compound  case  functional  remark  core-level Ru 3d5/2 binding-energy shift (relative to the substrate's own line) [eV]
clean RuAl(110)  surface Ru atom (bonded to 6 Al and 4 Ru, and to 2 Cl of the adsorbate; 0.1 Å above the adsorbate-free surface's top heavy atom) beside reacted Si2Cl6 (split into Cl3Si2 (on Ru) and 3 × Cl (on Al and Ru)), surface concentration Γ = 1.00 nm⁻²  RPBE ΔSCF on r2SCAN+rVV10 geometries  its lab check passed, but had no case like this; other products may be lower  0.29